Simulation summary

* Mg2Pb4I11Br (Pm): DD-r2SCANH+SOC theoretical band gap 2.72 eV